Simulation summary

the reaction MoF5* → MoF4* + F* on Mo/Si-terminated tetragonal MoSi2(110) / rev-vdW-DF2 (remark: this method missed its lab check; it probably has a faster way to split) / energy barrier for the surface reaction from the adsorbed initial state: 0.46 eV / transition-state energy relative to the gas-phase reactant: -3.04 eV
adsorbed CH₂CH splitting into adsorbed CH₂ and CH on the η2-CuAl(001) slab (Al/Cu-terminated, axes b < c < a) / rev-vdW-DF2 (remark: this method missed its lab check) / energy barrier for the surface reaction from the adsorbed initial state: 1.69 eV
surface reaction SiCl₃CH₂CHCH₂(a) → CH₂CHCH₂(a) + SiCl₃(a) on NiSi(010) terminated by both Ni and Si atoms (cell with b < a < c) / r²SCAN+rVV10//rev-vdW-DF2 (remark: the same calculation in rev-vdW-DF2 missed its lab check; DFT didn't follow the whole path) / energy barrier for the surface reaction from the adsorbed initial state: 0.97 eV / transition-state energy relative to the gas-phase reactant: -1.53 eV
reaction Ta(N(CH3)2)5(NH)* → Ta(HN(CH3)2)(N(CH3)2)4N* on N-terminated ε-TaN(10-11) / RPBE//rev-vdW-DF2 (remark: only an estimate, as no saddle converged) / energy barrier for the surface reaction from the adsorbed initial state: 0.95 eV
reaction Mo(CH2CHCH2)Cp(CO)2* → MoCp(CO)2* + CH2CHCH2* on Mo(110) precovered with 4.6 NH per nm², A = 1.75 nm² / rev-vdW-DF2 (remark: this method missed its lab check on clean surfaces' barriers; the barrier may be too high, as the path starts above the reactants' lowest state; the saddle has no imaginary mode on a rigid slab) / energy barrier for the surface reaction from the adsorbed initial state: 0.48 eV / transition-state energy relative to the gas-phase reactant: -4.30 eV
the reaction AlH(CH3)2* → Al(CH3)2* + H* on Al-terminated Al3Ti(110) precovered with 3.6 N(CH3)2 per nm², 1.4 nm² cell / r²SCAN+rVV10//rev-vdW-DF2 (remark: the same calculation in rev-vdW-DF2 missed its lab check on clean surfaces' barriers; the layer rearranges into a higher form than its reference, and a lower one may exist; an adsorbed state may be short-lived; it may split as it lands; only an estimate, as no saddle converged; the top lies below the separated reactants or products) / energy barrier for the surface reaction from the adsorbed initial state: -0.02 eV
CH₃C(CH)NH₂* dissociation to CH₃C(C)NH₂* + H* on the CoSi₂(110) surface exposing both Co and Si / optB88-vdW//rev-vdW-DF2 (remark: the same calculation in rev-vdW-DF2 missed its lab check) / energy barrier for the surface reaction from the adsorbed initial state: 1.28 eV
the reaction SiH2I2* → SiH2I* + I* on Si-terminated C54-TiSi2(111) precovered with 3.7 N(CH3)2 per nm², 1.36 nm² cell / r²SCAN+rVV10//rev-vdW-DF2 (remark: the same calculation in rev-vdW-DF2 missed its lab check on clean surfaces' barriers; it may split as it lands; the layer rearranges into a higher form than its reference, and a lower one may exist) / energy barrier for the surface reaction from the adsorbed initial state: 0.71 eV
surface step Al(CH3)2(C5H5)* → Al(CH3)(C5H5)* + CH₃* on IrAl(110), Al/Ir-terminated / optB88-vdW//rev-vdW-DF2 (remark: the same calculation in rev-vdW-DF2 missed its lab check; an adsorbate's ring lies on the surface, and has nearly left its metal; close to its periodic image, so may depend on the cell's size) / energy barrier for the surface reaction from the adsorbed initial state: 0.38 eV
reaction SiH3CH3* → SiH2CH3* + H* on Si-terminated MnP-type RhSi(011) (axes b < a < c) precovered with 4.4 CH2CHCH2 per nm², A = 1.58 nm² / r²SCAN+rVV10//rev-vdW-DF2 (remark: the same calculation in rev-vdW-DF2 missed its lab check on clean surfaces' barriers; the barrier may be too high, as the path starts above the reactants' lowest state; the saddle is mainly another motion than the bond's breaking) / energy barrier for the surface reaction from the adsorbed initial state: 0.61 eV / reverse activation energy relative to the separately adsorbed products: 1.31 eV / transition-state energy relative to the gas-phase reactant: 0.30 eV
the reaction PF3* → PF2* + F* on Rh(100) / rev-vdW-DF2 (remark: this method missed its lab check) / energy barrier for the surface reaction from the adsorbed initial state: 0.91 eV / transition-state energy relative to the gas-phase reactant: -0.93 eV
the reaction Ru(CH2CHCHCH2)(PhEt)* → Ru(CH2CHCHCH2)* + PhEt* on Ru(0001) precovered with 7.5 NH per nm², 1.59 nm² cell, PhEt: ethylbenzene / optB88-vdW//rev-vdW-DF2 (remark: the same calculation in rev-vdW-DF2 missed its lab check on clean surfaces' barriers; an adsorbate's ring lies on the surface, and has nearly left its metal; the layer has a lower arrangement that the search missed; the saddle has no imaginary mode on a rigid slab) / energy barrier for the surface reaction from the adsorbed initial state: 0.02 eV
the reaction Pt(CH3)3(Cp)* → Pt(cyclo[CCHCHCHCH])(CH3)3* + H* on Si-terminated PtSi(011) (axes b < a < c) precovered with 5.7 Cl per nm², 1.58 nm² cell / optB88-vdW//rev-vdW-DF2 (remark: the same calculation in rev-vdW-DF2 missed its lab check on clean surfaces' barriers; the surface itself rearranges; the layer rearranges into a higher form than its reference, and a lower one may exist) / energy barrier for the surface reaction from the adsorbed initial state: 1.31 eV / transition-state energy relative to the gas-phase reactant: 0.70 eV
elementary step CH₃NH₂* + * → CH₃NH* + H* on NiAl(100) with Al termination / r²SCAN+rVV10//rev-vdW-DF2 (remark: the same calculation in rev-vdW-DF2 missed its lab check) / energy barrier for the surface reaction from the adsorbed initial state: 0.96 eV / transition-state energy relative to the gas-phase reactant: -0.64 eV
the reaction SiH2Cl2* → SiH2Cl* + Cl* on Si-terminated NiSi2(111) precovered with 7.8 CO per nm², 1.15 nm² cell / r²SCAN+rVV10//rev-vdW-DF2 (remark: the same calculation in rev-vdW-DF2 missed its lab check on clean surfaces' barriers; the surface itself rearranges; the layer rearranges into a lower form than its reference; an adsorbed state may be short-lived; the layer has a lower arrangement that the search missed; counts from the reactant's rearranged layer; the top may be too high, as its layer is in a higher form than the reactant's; the layer is metastable) / energy barrier for the surface reaction from the adsorbed initial state: 0.59 eV
reaction Hf(NH2)Cp2Cl2* → Hf(NH2)Cp2Cl* + Cl* on Hf/N-terminated HfN(100) / RPBE//rev-vdW-DF2 (remark: an adsorbate's ring lies on the surface, and has nearly left its metal) / energy barrier for the surface reaction from the adsorbed initial state: 0.57 eV
reaction Ir(acac)3* → Ir(acac)2* + acac* on Ir(111) predosed with 3.7 CO per nm², 1.61 nm² cell, acac: acetylacetonate / r²SCAN+rVV10//rev-vdW-DF2 (remark: the same calculation in rev-vdW-DF2 missed its lab check on clean surfaces' barriers; DFT didn't follow the whole path) / energy barrier for the surface reaction from the adsorbed initial state: 1.42 eV
the reaction Al(CH3CH(CH2)CH3)(MeCp)* → Al(MeCp)* + CH3CH(CH2)CH3* on Al-terminated D023-ZrAl3(110) / rev-vdW-DF2 (remark: this method missed its lab check; the saddle has no imaginary mode on a rigid slab) / energy barrier for the surface reaction from the adsorbed initial state: 0.14 eV
the reaction Al(CH3CH(CH2)CH3)3Cl* → Al(CH3CH(CH2)CH3)2Cl* + CH3CH(CH2)CH3* on Al/Ru-terminated RuAl(110) / RPBE//rev-vdW-DF2 (remark: a lower path, on which other bonds change too, may exist) / energy barrier for the surface reaction from the adsorbed initial state: 0.69 eV
reaction SiClOCH₃* → SiOCH₃* + Cl* on Si-terminated ZrSi₂(021) (axes c < a < b) / RPBE//rev-vdW-DF2 / energy barrier for the surface reaction from the adsorbed initial state: 0.62 eV
reaction Ni(tmeda)Cl* → Ni(tmeda)* + Cl* on Al-terminated Ni2Al3(10-11), tmeda: tetramethylethylenediamine / RPBE//rev-vdW-DF2 / energy barrier for the surface reaction from the adsorbed initial state: 0.16 eV
the reaction CNH* → CN* + H* on Al/Cu-terminated θ-CuAl2(101) / optB88-vdW//rev-vdW-DF2 (remark: the same calculation in rev-vdW-DF2 missed its lab check; a much lower path may exist) / energy barrier for the surface reaction from the adsorbed initial state: 1.23 eV
SiIN(CH₃)₂* → N(CH₃)₂* + SiI* on Si-terminated Mo₅Si₃(110) / rev-vdW-DF2 (remark: this method missed its lab check) / energy barrier for the surface reaction from the adsorbed initial state: 0.90 eV
PtF₃(a) → PtF₂(a) + F(a) on the Pt(111) facet / optB88-vdW//rev-vdW-DF2 (remark: the same calculation in rev-vdW-DF2 missed its lab check) / energy barrier for the surface reaction from the adsorbed initial state: 0.91 eV